{"compound": "ScFe3", "space_group": "No. 166", "system": "Al(Fe) (site 2 of 3), doped with 11.1% aluminum", "method": "PBEsol+DMFT", "maximum long-time d-shell magnetic moment in the paramagnetic phase [μ_B]": 1.249, "maximum equal-time d-shell moment [μ_B]": 2.147}
{"compound": "Au3Sn2Sb(001)", "space_group": "No. 15", "system": "9.5 Å thick film", "method": "r²SCAN", "remark": "doubtful", "electronic density of states near the Fermi level (within about 0.2 eV) [states/eV per atom]": 0.358}
{"compound": "Ta6Ru5Rh", "system": "film, in (100) orientation,, film thickness ca. 12 Å, Miller indices {110} in the underlying tetragonal lattice, Mn substitution at the outermost Ru positions", "method": "HSE03", "remark": "doubtful", "work function Φ [eV]": 4.3}
{"compound": "La6Sn3N2", "space_group": "No. 139", "method": "SCAN", "remark": "doubtful: it includes the strain energy of another functional's geometry", "enthalpy of formation [eV atom⁻¹]": -1.2}
{"compound": "HfAs", "space_group": "No. 160", "system": "Vac(Hf)⁰ (site 1 of 2), 28-site supercell", "method": "r²SCAN", "average outward displacement of the defect's nearest neighbors [Å]": -0.052, "maximum host-atom displacement Δr_max [Å]": 0.121}
{"compound": "V5Sn", "space_group": "No. 65", "method": "HSE", "remark": "doubtful: it includes the strain energy of another functional's geometry", "enthalpy of formation [eV atom⁻¹]": -0.1}
{"compound": "CsLaTe2", "space_group": "No. 160", "system": "Bi(Te) (site 1 of 2), 1 of 14 replaced", "method": "HSE", "remark": "doubtful: it includes the strain energy of another functional's geometry", "ΔE_sub [eV]": 2.8}
{"compound": "SrCaAg6", "space_group": "Pmm2", "method": "HSE", "electronic density of states near the Fermi level (within about 0.4 eV) [states/eV per atom]": 0.313}
{"compound": "Pb5SnS5Se", "space_group": "No. 156", "system": "Cl(Se), 1 of 4 replaced", "method": "rev-vdW-DF2", "theoretical energy gap between occupied and unoccupied states [eV]": 0.000}
{"compound": "MgCu5", "space_group": "No. 191", "system": "Vac(Mg)⁰, 36-atom host supercell, Cu-rich regime", "method": "HSE", "remark": "doubtful: it includes the strain energy of another functional's geometry", "formation energy E_f [eV]": 1.9}
{"compound": "LiRhSe2", "space_group": "No. 164", "system": "Rh(i)⁰, 36-site supercell", "method": "GGA-PBEsol", "theoretical energy gap between occupied and unoccupied states [eV]": 0.000}
{"compound": "Ru6Al5P", "space_group": "Immm", "method": "GGA-PBEsol", "remark": "without LO-TO splitting", "highest-frequency Γ mode without LO–TO splitting [cm^-1]": 372}
{"compound": "MnPt3Sb8", "space_group": "No. 148", "method": "HSE", "remark": "not the ground state; doubtful: it includes the strain energy of another functional's geometry", "enthalpy of formation [eV atom⁻¹]": -0.4}
{"compound": "Ba2Sr3Ca4", "space_group": "No. 12", "system": "Vac(Sr)⁰ (next to 3 Ba, 7 Ca and 2 Sr), 36-site supercell", "method": "GGA-PBEsol", "electronic density of states near the Fermi level (within about 0.4 eV) [states/eV per atom]": 1.465}
{"compound": "NiZn6", "space_group": "No. 63", "system": "Cd(Zn) (next to 2 Ni and 7 Zn), 1 of 24 replaced", "method": "PET-MAD-S 1.6 (machine-learned potential)", "ΔE_sub [eV]": 0.2}
{"compound": "La5Pb3Se", "space_group": "No. 193", "method": "r²SCAN", "electronic density of states near the Fermi level (within about 0.4 eV) [states/eV per atom]": 0.645}